Calculated properties

With r2SCAN+rVV10, we obtain for a neutral Ag-on-In antisite defect in Au4Ag5InSn2 intermetallic (P3m1, #156) (supercell size: 48 atoms, reference: pure elements) (remark: doubtful) an E_form of -0.19 eV.
Calculations on the neutral Hf vacancy (next to 2 B and 4 C) in Hf4BC3 (Pm-3m, #221) (supercell size: 32 atoms, reference: pure elements) with rev-vdW-DF2 (remark: doubtful: it includes the strain energy of another functional's geometry) yield an E_form of 9.11 eV.
Calculations on the neutral Sb vacancy in hafnium zirconium nickel antimonide (Hf3Zr3NiSb2) (P31m, #157) (supercell size: 27 atoms, reference: pure elements) with PBEsol yield an E_form of 4.48 eV.
Calculations on a neutral O vacancy (next to 6 Zn) in MgZn5O6 (C2/m) (36-atom cell, from the pure elements) with HSE06 yield an E_form of 4.47 eV.
Calculations on the neutral Se vacancy (site 2 of 9) in Hf4TaSSe9 (P1, #1) (supercell size: 30 atoms, reference: pure elements) with r2SCAN+D3(BJ) yield an E_form of 3.65 eV.
With PET-OMat-S (machine-learned potential), we obtain for the neutral Ga vacancy (site 1 of 3) in Ba2ZnIn3Ga4 intermetallic (P-4m2, #115) (supercell size: 30 atoms, reference: pure elements) an E_form of 0.56 eV.
Calculations on a neutral As interstitial in Ga4Al4P5As3 (Pmm2) (32-atom cell, from the pure elements) with r2SCAN (remark: doubtful: the cell, or its vacuum, may be too small for this result) yield an E_form of 3.66 eV.
With OFR2, we obtain for the neutral Y vacancy in yttrium gallium silicide (Y2GaSi2) (P4/mbm, #127) (supercell size: 30 atoms, reference: pure elements) (remark: doubtful: it includes the strain energy of another functional's geometry) an E_form of 3.44 eV.
Calculations on the neutral Ir vacancy in YIrInGa4 intermetallic (P4/mmm, #123) (supercell size: 28 atoms, reference: pure elements) with r2SCAN yield an E_form of 2.83 eV.
Calculations on the neutral Si vacancy in MgZn3Si2O8 (C2, #5) (supercell size: 28 atoms, reference: pure elements) with r2SCAN yield an E_form of 14.55 eV.
Calculations on a neutral Pt-on-Ru antisite defect in TaRuPt2 intermetallic (P4/mmm, #123) (supercell size: 32 atoms, reference: pure elements) with MACE-MPA-0 (machine-learned potential) yield an E_form of -0.25 eV.
Calculations on a neutral S vacancy in Sc2SeS (P63/mmc) (32-atom cell, from the pure elements) with MACE-MPA-0 (machine-learned potential) yield an E_form of 4.13 eV.